glassy InGaZnO4, Ga atom (neighbours O at 1.78, 1.85 and 1.89 Å; nearest metal Ga at 3.00 Å; 1.9 Å from the defect) with the most spin in its sphere at an O vacancy (charge +1; the missing O was bonded to 1 In, 1 Ga and 2 Zn; nearest metals Ga at 1.9 Å, Zn at 2.2 Å, Zn at 2.3 Å, In at 2.5 Å and Zn at 3.3 Å) | r²SCAN (remark: not checked against measurements; a learned potential made the glass; it may ionize in a larger cell; this method's Ga and In couplings were 30 to 70% too small in two measured radicals; the isotropic part lacks core polarization; this form is never the stable one in HSE06) | isotropic ⁶⁹Ga hyperfine coupling 1559 MHz | principal ⁶⁹Ga hyperfine value (smallest in size) 1500 MHz | principal ⁶⁹Ga hyperfine value (middle in size) 1503 MHz | principal ⁶⁹Ga hyperfine value (largest in size) 1675 MHz
dried amorphous SiO2 surface exposing strained Si sites (free OH density 1.4 nm⁻²), reaction PH3 → PH2* + H* (with the H going to the surface's O, opening one of the surface's Si-O bonds), 1.45 nm² cell | optB88-vdW//r2SCAN+rVV10 (remark: r2SCAN+rVV10 missed its lab check on barriers; one patch of a glass that a learned potential made; the slab has a lower form) | activation barrier (from the adsorbed state) 0.93 eV | transition-state energy (relative to the separated reactants) 0.25 eV